compound; space group; system; theory; remark; result; measured
Fe3Ge2; P-6m2; -; r2SCAN; -; "largest atom-resolved magnetic moment 2.72 μB; magnetization 1.19 T; absolute spin polarisation at the Fermi level 34 %; energy of the lowest non-ferromagnetic order relative to the ferromagnetic state 46 meV per magnetic atom"; Fe1.5Ge (alloy, Ni2In type, P63/mmc): saturation moment per atom = 0.84 μB
CeMnCl₆; P2/c; -; r2SCAN+U; -; "largest atom-resolved magnetic moment 4.45 μB; magnetization 0.00 T; energy of the lowest non-ferromagnetic order relative to the ferromagnetic state -1 meV per magnetic atom"; -
MnCrF₇; P2₁/c; -; r2SCAN+U+rVV10; -; "density 3.91 g cm⁻³; energy relative to competing phases 7 meV/atom"; -
Sr₂BiFeO₆; C2/m; -; r2SCAN+U; -; formation energy from the elements -2.18 eV atom⁻¹; -
CdSiN2; Pna21; (110) surface; r2SCAN; may be polar; surface formation energy 1.92 J/m2; -
Sb₂F₅; C2; -; r2SCAN+rVV10; -; calculated direct band gap 0.97 eV; -
Sr2Mn2ZnAs2O2; I4/mmm; -; r2SCAN; -; calculated direct band gap 0.92 eV; -
Rb₄SiCl₃; I4̄3m; -; diffusion Monte Carlo on cohesion (with LDA's fixed nodes); -; DMC atomization energy per atom 3.21 eV atom⁻¹; -
In₂B; P1̄; -; PBEsol; -; "density 6.32 g cm⁻³; density of states at the Fermi level 0.15 per eV per atom"; -
Zn₄CO; P1; -; r2SCAN; -; volume per atom 13.3 A^3/atom; -
sillimanite (Al₂SiO₅); Pnma; -; r2SCAN; -; total magnetic moment per atom 0.00 μB/atom; -
BiAuO(SO4); P21/c; -; r2SCAN+rVV10; -; formation energy from the elements -1.18 eV atom⁻¹; -
Sr₂ZnCoO₄; P3₁21; -; HSE06; -; volume per atom 15.2 A^3/atom; -
HfInBiSe; Cmm2; -; r2SCAN+rVV10; -; "density 9.65 g cm⁻³; energy relative to competing phases 46 meV/atom; E_coh per atom 4.31 eV atom⁻¹; density of states at the Fermi level 0.22 per eV per atom"; -
RuPd3P5; Pc; -; r2SCAN+rVV10; -; formation energy from the elements -0.47 eV atom⁻¹; -
CuCo(SCN)₄; P2/m; -; r2SCAN+rVV10; -; formation energy from the elements 0.19 eV atom⁻¹; -
FeScGeSe5; P-1; -; r2SCAN+rVV10; -; "density 4.50 g cm⁻³; energy relative to competing phases 48 meV/atom; E_coh per atom 4.14 eV atom⁻¹"; -
Mn₃Fe₂SiC; Fd3̄m; (111)-oriented surface; r2SCAN; -; surface formation energy 1.90 J/m2; -
NaGaSn₇; P3m1; -; G0W0@HSE06 with spin-orbit coupling; -; "signed inversion gap at the G0W0 level (negative when bands are inverted) -0.05 eV; class margin from G₀W₀ quasiparticle energies 0.05 eV; lasting inversion energy E_inv at the G_0W_0 level -0.05 eV"; -
Mo₃O₄F₄; P3m1; -; HSE06; -; calculated VBM–CBM gap 3.51 eV; -
AlGeTe; R3̄m; -; r2SCAN+rVV10; -; total magnetic moment per atom 0.00 μB/atom; -
MgInSiN3; P21; -; r2SCAN; -; "density 4.80 g cm⁻³; energy relative to competing phases 25 meV/atom; E_coh per atom 4.78 eV atom⁻¹"; -
HfTi₃O₅; Cm; -; r2SCAN+U; -; formation energy from the elements -2.94 eV atom⁻¹; -
CuF₂·2H₂O; Pna2₁; -; r2SCAN; -; volume per atom 8.2 A^3/atom; -